{"formula": "amorphous Ga-Zn oxide (Ga:Zn = 1:1)", "case": "Ga atom (neighbours O at 1.83, 1.88 and 1.90 Å; H at 1.56 Å; nearest metal Zn at 2.95 Å; 1.56 Å from the defect) at an O vacancy holding two H (charge +2; as one H on metal and a hydroxyl; the missing O was bonded to 2 Ga and 2 Zn; nearest metals Ga at 1.8 Å, Zn at 2.6 Å, Zn at 2.9 Å, Ga at 3.0 Å and Zn at 3.1 Å)", "xc": "HSE06 ΔSCF on r2SCAN geometries", "remark": "not checked against measurements; a learned potential made the glass; without the cell's charged background, about 0.2 eV higher per unit of positive charge", "Ga 2p XPS binding energy shift vs. the mean over Ga atoms in the defect-free film [eV]": 0.06}
{"formula": "isolated slab with 6 metal-atom layers built from bulk P21/c ZrO2 in the (100) orientation", "case": "NH3 coverage of 1 per 28 Å² on each side", "xc": "r2SCAN+rVV10", "remark": "not checked against measurements", "layer-averaged cation Bader charge (cation layer 1 from the surface, mean of top and bottom) [e]": 2.59, "layer-averaged cation Bader charge (cation layer 2 from the surface, mean of top and bottom) [e]": 2.66, "layer-averaged cation Bader charge (cation layer 3 from the surface, mean of top and bottom) [e]": 2.67}
{"formula": "the reaction MoCp(CO)2(NO)* → MoCp(CO)(NO)* + CO* on Mo(110) precovered with 11.4 O per nm²", "case": "1.75 nm² cell", "xc": "optB88-vdW//rev-vdW-DF2", "remark": "this method puts whole depositions too far uphill; the layer rearranges into a higher form than its reference, and a lower one may exist; the layer has a lower arrangement that the search missed", "reaction energy at infinite separation of the adsorbed species [eV]": -0.55}
{"formula": "hydroxylated α-Al2O3(0001), with 15.3 bridging OH per nm²", "case": "reaction O-H* + GaMe3 → O-GaMe2* + CH4 (first ligand exchange), 1.37 nm² cell", "xc": "r2SCAN+rVV10", "ΔE_ZPE of the intrinsic activation barrier (adsorbed state → TS) [eV]": -0.13, "ZPE contribution to the saddle-point energy relative to the separated reactants [eV]": -0.11, "zero-point energy correction to the adsorption energy before reaction [eV]": 0.02, "ZPE(separated products) − ZPE(separated reactants) [eV]": -0.05}
{"formula": "amorphous InGaZnO4 of low density (5.24 g/cm³)", "case": "O atom (bonded to 3 In at 2.04 to 2.11 Å), defect-free, quenched sample 4", "xc": "r2SCAN with semicore states", "remark": "such values missed their lab check; a learned potential made the glass", "C_Q(¹⁷O) [MHz]": 5.07}
{"formula": "gas-phase reaction Al(CH3O)Cl2 → AlHCl2 + HCHO", "xc": "r2SCAN+rVV10//PBE0-D3(BJ)", "remark": "not checked against measurements", "Δ_rH(298 K) [kJ mol⁻¹]": 223.7}
{"formula": "amorphous In-Ga-Zn oxide (In:Ga:Zn = 1:3:2)", "case": "O atom (bonded to 2 Ga and 1 Zn; 3.08 Å from the defect) at an O vacancy holding one H (charge -1; as H on metal; the missing O was bonded to 3 Ga; nearest metals Ga at 1.6 Å, Ga at 1.8 Å, Ga at 2.1 Å, Ga at 3.4 Å and Ga at 3.6 Å)", "xc": "LAK on r2SCAN geometries", "remark": "such values missed their lab check; a learned potential made the glass; metals trap two of the electrons, and in HSE06 such forms are almost never as stable as charge +1", "C_Q(¹⁷O) [MHz]": 5.70}
{"formula": "a free-standing (100) film of 6 cation layers cut from polar orthorhombic (Pca21) Hf0.5Zr0.5O2", "case": "polar axis c, Hf and Zr in alternate planes, with 1 × (O replaced by NH) on each face per 26 Å² cell", "xc": "LDA on r2SCAN+rVV10 geometries", "remark": "not checked against measurements", "surface energy per unit area (mean of both faces, relative to the crystal and free NH3 and H2O at 0 K) [J/m2]": 2.43, "relative energy (references: monoclinic P21/c bulk, free NH3 and free H2O, 0 K) [meV per cation]": 688.5, "E_rel of the parent crystal (reference: bulk monoclinic P21/c) [meV per cation]": 43.3, "energy of reaction of the bare film with NH3 to release H2O, per O replaced by NH (exothermic if negative) [eV]": 0.971}
{"formula": "H loss from cyclo[C(CH2CH3)CH2CH2CH2CH2CH2]* to the surface, giving cyclo[C(CH2CH3)CH2CH2CH2CH2CH]* + H*, on Ru(0001)", "xc": "r2SCAN+rVV10//rev-vdW-DF2", "remark": "the same calculation in rev-vdW-DF2 missed its lab check", "activation energy (E_a) relative to the adsorbed reactant state [eV]": 0.52}
{"formula": "tantalum on the niobium sublattice at the 180-degree (11-20) domain wall in R3c-phase LiNbO3", "case": "Y wall, defect charged 0, at (0, 0, 0) of the rhombohedral cell of the unpolarized parent, 82 Å² of wall for each defect", "xc": "r2SCAN on r2SCAN+rVV10 geometries", "remark": "not checked against measurements", "E_bind (defect–wall, positive when attractive) [eV]": 0.042, "absolute value of the defect energy difference between the two domains [eV]": 0.000}
{"formula": "bare (111)-oriented gold surface", "case": "ordered monolayer of the thiol C10H5F17S (R-SH → RS* + ½ H2, R = 1H,1H,2H,2H-perfluorodecyl)", "xc": "optB88-vdW on rev-vdW-DF2 geometries", "remark": "not checked against measurements; without the metal adatoms that real thiolates bind; without the herringbone reconstruction; a small difference, which magnifies errors", "energy change per molecule added on taking the packing density from 2.29 to 2.75 per nm² (negative if energy is released) [eV]": -1.7, "energy change per molecule added on taking the packing density from 2.75 to 3.43 per nm² (negative if energy is released) [eV]": -1.6}
{"formula": "non-crystalline In–Ga–Zn oxide with [In]:[Ga]:[Zn] = 4:1:1", "case": "In atom (neighbours O at 2.10, 2.16, 2.18, 2.21 and 2.48 Å; nearest metal Zn at 3.11 Å; 5.29 Å from the defect) at an O vacancy holding one H (charge 0; as H on metal; the missing O was bonded to 2 In, 1 Ga and 1 Zn; nearest metals Zn at 2.0 Å, In at 2.3 Å, In at 2.3 Å, Ga at 2.3 Å and Ga at 3.3 Å)", "xc": "HSE06 on r2SCAN geometries", "remark": "a learned potential made the glass; it may ionize in a larger cell; this form is never the stable one in HSE06", "s-projected atomic spin population (PAW sphere) [electrons]": 0.040, "p-projected spin density integrated over the atomic PAW sphere [electrons]": 0.025, "spin-up minus spin-down d occupation in the atom's PAW sphere [electrons]": 0.008}
{"formula": "loss of I⁻ from BBr2I on gas-phase electron attachment to leave neutral BBr2", "xc": "CCSD(T)//ωB97X-D3(BJ)", "remark": "not checked against measurements", "minimum energy thermochemically required for the reaction at 0 K [eV]": 0.39}
{"formula": "Si3N4(0001) (β phase, NH2: 6.0 nm⁻², NH: 6.0 nm⁻²)", "case": "C atom (in C10H24N3W; bonded to N and 3 C; one of 2 alike) of the adsorbed product of the step N-H* + W(NtBu)2(NMe2)2 → N-W(NtBu)2(NMe2)* + HNMe2, adsorption density 0.67 nm⁻²", "xc": "HSE06 ΔSCF on r2SCAN+rVV10 geometries", "remark": "its lab check passed, but had no case like this; the product may have lower forms", "binding energy E_b of the carbon 1s level with respect to the vacuum level of the surface without adsorbates (calibrated to one measured line) [eV]": 290.22}
{"formula": "single interstitial Cu atom in a-AlN", "case": "q = +1 e, averaged over the simulation cells", "xc": "r2SCAN+rVV10 on r2SCAN geometries", "remark": "not checked against measurements; a learned potential made the glass; a lower path may be missing", "activation barrier for moving 10 Å from the ground-state site [eV]": 2.61}
{"formula": "the gas-phase reaction Zr(NMe2)3(OH) → Zr(NMe2)2(OH) + NMe2", "xc": "a collision-limit estimate on ωB97M(2)//PBE0-D3(BJ)", "remark": "not checked against measurements", "log10 of an upper bound on the high-pressure rate constant in s⁻¹ at 200 °C": -21.8, "log10 of an upper bound on the high-pressure rate constant in s⁻¹ at 300 °C": -14.7, "log10 of an upper bound on the high-pressure rate constant in s⁻¹ at 400 °C": -9.7}